Computed values

According to r2SCAN+rVV10, MoCl5 adsorbed on a full inhibitor layer of HCOOH (bound by HCOOH → CHO2* + ½ H2; 7.4 per nm²), less one molecule per cell, on W (110), bare (1.48 nm² cell) has a closest approach of the molecule's Cl to any surface W atom of 2.46 Å, a height of the precursor Mo atom above the topmost heavy atom of the undisturbed layer of 2.5 Å and a q_Bader of the adsorbed molecule of -0.76 e.